Simulation summary

Q: What does r2SCAN (on a learned potential's structures, which DFT didn't relax again where its forces were small, with any size correction from that potential's own relaxations) give for cubic Zn4B6O13 (I-43m)?
A: The zinc vacancy migration energy for three-dimensional diffusion is 1.43 eV.